compound; case; theory; remark; frozen-atom removal energy (to take neutral H far away with every atom frozen) [eV]
α-cristobalite SiO₂(101) with 4.9 F per nm², further modified by adding HF (4.9 per nm²); recoil ejection of H from the surface, kick along the outward normal to the H atom and not to its ligands, which has 1 H-F bond to the surface or its ligands and lies 1.16 Å below the highest atom, 1.63 nm² cell at 0 K; PBEsol on r2SCAN geometries; not checked against measurements; 6.56